Simulation summary

According to GGA-PBEsol, Ge2In2O7 (C2/m) (with the lattice vectors of Y2Ge2O7) has a static dielectric constant of 17.

At the GGA-PBEsol level, ordered Cd0.25Zn0.75S0.25Te0.75 (R3m) (remark: doubtful) shows a static dielectric constant of 12.

According to GGA-PBEsol, In6O12W (R-3) (-3.6% [0001] uniaxial strain, lateral dimensions fixed) has a static dielectric constant of 37.

According to r2SCAN meta-GGA, ZnGa2GeN4 (Pm) (on the lattice of ZnAl2GeN4) has a static dielectric constant of 10.